DFT results

r²SCAN run on SrRu2O6 in P-31m finished: theoretical density = 5.17 g/cm3, decomposition energy ΔE_d (compound minus competing phases) = -48 meV per atom, cohesive energy of the solid = 5.16 eV atom⁻¹
r2SCAN+rVV10 run on K2SnI6 in Fm-3m finished: theoretical density = 4.22 g/cm3, decomposition energy ΔE_d (compound minus competing phases) = 41 meV per atom, cohesive energy of the solid = 2.48 eV atom⁻¹
r²SCAN run on Rb2SiTe3 in C2/m finished: theoretical density = 3.82 g/cm3, cohesive energy of the solid = 2.97 eV atom⁻¹
GGA-PBE run on tetragonal Au1 F6 Na1 in P4₂/mcm, NSP calculation finished: theoretical density = 4.62 g/cm3, cohesive energy of the solid = 2.84 eV atom⁻¹
GGA-PBE run on BeO in Fm-3m finished: theoretical density = 3.43 g/cm3, decomposition energy ΔE_d (compound minus competing phases) = 485 meV per atom, cohesive energy of the solid = 5.68 eV atom⁻¹ [measured: BeO (P63mc): cohesive energy 1175 kJ/mol (atomization energy of the solid, per formula unit); BeO (α, P63mc): density 3.01 g/cm³]
r2SCAN+rVV10 run on orthorhombic Cl3 Cs1 Ti1 in Imm2 finished: theoretical density = 3.52 g/cm3, decomposition energy ΔE_d (compound minus competing phases) = 19 meV per atom, cohesive energy of the solid = 4.05 eV atom⁻¹
r²SCAN run on CaH(BH4) in R3 finished: theoretical density = 1.45 g/cm3, decomposition energy ΔE_d (compound minus competing phases) = 44 meV per atom, cohesive energy of the solid = 3.27 eV atom⁻¹
r2SCAN+U+rVV10 run on NiGe(OH)6 in R3 finished: theoretical density = 3.83 g/cm3, decomposition energy ΔE_d (compound minus competing phases) = 4 meV per atom
r2SCAN+rVV10 run on hawleyite (CdS) finished: theoretical density = 4.79 g/cm3, decomposition energy ΔE_d (compound minus competing phases) = -393 meV per atom, cohesive energy of the solid = 2.99 eV atom⁻¹ [measured: density 4.82 g/cm³ (cubic); CdS (phase not stated): cohesive energy 132 kcal/mol (four-coordinate structure)]
HSE run on Ra2GdWO6 in P63/mmc finished: theoretical density = 9.06 g/cm3
r2SCAN+rVV10 run on tetragonal As1 Fe2 in P4/nmm finished: theoretical density = 7.49 g/cm3, cohesive energy of the solid = 4.35 eV atom⁻¹, total DOS at the Fermi energy = 0.444 per eV per atom
r²SCAN run on monoclinic Ga1 H4 Li1 in C2/c finished: theoretical density = 2.06 g/cm3, cohesive energy of the solid = 2.41 eV atom⁻¹
GGA-PBE run on LiLa4AuO8 in Cmmm finished: theoretical density = 7.02 g/cm3, decomposition energy ΔE_d (compound minus competing phases) = -9 meV per atom, cohesive energy of the solid = 6.06 eV atom⁻¹
r2SCAN+rVV10 run on monoclinic Cl6 Co1 K2 Na1 in C2/m finished: theoretical density = 2.53 g/cm3, decomposition energy ΔE_d (compound minus competing phases) = 29 meV per atom, cohesive energy of the solid = 3.30 eV atom⁻¹
r²SCAN run on Ba5Nb2O9(O2) in C2/m finished: theoretical density = 6.18 g/cm3, cohesive energy of the solid = 5.97 eV atom⁻¹
r2SCAN+rVV10 run on monoclinic C1 Cl1 Sc1 in C2/m finished: theoretical density = 3.05 g/cm3, decomposition energy ΔE_d (compound minus competing phases) = 124 meV per atom, cohesive energy of the solid = 5.85 eV atom⁻¹, total DOS at the Fermi energy = 0.25 per eV per atom
r2SCAN+U run on Ag2AlCrO4 in R-3m finished: theoretical density = 6.49 g/cm3, decomposition energy ΔE_d (compound minus competing phases) = 7 meV per atom
r²SCAN run on tetragonal Ag1 Bi1 O1 S1 in P4/nmm finished: theoretical density = 8.48 g/cm3, cohesive energy of the solid = 3.45 eV atom⁻¹
r²SCAN run on trigonal Al2 Fe9 Ti7 in P3̄1m finished: theoretical density = 6.66 g/cm3, decomposition energy ΔE_d (compound minus competing phases) = 34 meV per atom, cohesive energy of the solid = 4.80 eV atom⁻¹, total DOS at the Fermi energy = 0.49 per eV per atom
r²SCAN run on tetragonal Ar1 F6 Si1 Tl2 in I4/mmm finished: theoretical density = 5.35 g/cm3, decomposition energy ΔE_d (compound minus competing phases) = 32 meV per atom, cohesive energy of the solid = 3.97 eV atom⁻¹
r²SCAN run on orthorhombic As2 Cl1 O4 Yb1 in Pnc2 finished: theoretical density = 6.02 g/cm3, decomposition energy ΔE_d (compound minus competing phases) = -19 meV per atom, cohesive energy of the solid = 4.52 eV atom⁻¹, total DOS at the Fermi energy = 0.26 per eV per atom
r²SCAN run on trigonal Bi1 Mn1 O6 Ru1 in P312 finished: theoretical density = 6.99 g/cm3, decomposition energy ΔE_d (compound minus competing phases) = -31 meV per atom, cohesive energy of the solid = 4.70 eV atom⁻¹
r2SCAN+D4 run on monoclinic Au1 Cl1 F3 P1 in P2₁/m finished: theoretical density = 4.79 g/cm3
r²SCAN run on MoSi2N4 in P63/mmc finished: theoretical density = 4.73 g/cm3, decomposition energy ΔE_d (compound minus competing phases) = -77 meV per atom, cohesive energy of the solid = 5.97 eV atom⁻¹